When Sc3TiN4 (space group Cmmm) is calculated with DFT (PBEsol), the volume is 10.6 Å³ per atom.